Formula  Space group  Method  Calculated bandgap [eV]
C6H6BrNO  P21, no. 4  HISS+SOC  5.14